| compound | space group | system | functional | remark | formation energy [eV/atom] | expt. |
|---|---|---|---|---|---|---|
| Sc4AlGaN6 | No. 65 | - | PET-OMat-S (machine-learned potential) | - | -1.5 | - |
| PuNi3-type ThFe3 | - | - | DFT (r2SCAN) | - | 0.0 | - |
| La2BiGaBr3 | No. 123 | - | DFT-PBEsol | - | -1.1 | - |
| Sn2GeSe6 | C2/m | sheet, 1 layer | r2SCAN+rVV10 | doubtful: it includes the strain energy of another functional's geometry | -0.3 | - |
| TiV3Co8Sn4 | Pm-3m | - | DFT-PBEsol | doubtful | -0.2 | - |
| orthorhombic AgInS2 | - | - | r2SCAN+rVV10 | - | -0.6 | - |
| chalcopyrite CdSiAs2 | No. 122 | - | DFT-PBE | doubtful: it includes the strain energy of another functional's geometry | -0.1 | formation enthalpy -74.5 kJ/mol |
| VMoW2O10 | No. 8 | - | DFT-PBEsol | - | -2.1 | - |
| Hf2Al3 | No. 43 | - | DFT (r2SCAN) | - | -0.5 | - |
| TiP-type ZrAs | - | - | DFT-PBEsol | - | -1.2 | - |
| AgPTe3 | No. 12 | - | PBE+D3(BJ) | doubtful: it includes the strain energy of another functional's geometry | 0.2 | - |
| ilmenite-type MgSnO3 | - | - | revTPSS | doubtful: it includes the strain energy of another functional's geometry | -2.2 | - |
| CdZnO2 | Cmmm | - | DFT-PBEsol | - | -1.2 | - |
| Sr2TiSnO6 | P4/mmm | - | DFT-PBEsol | doubtful: it includes the strain energy of another functional's geometry | -2.7 | - |
| Hf2Zr2C3N | No. 166 | - | DFT-PBEsol | - | -1.3 | - |
| Tl2ZnCl4 | P21 | - | DFT-PBE | - | -1.1 | - |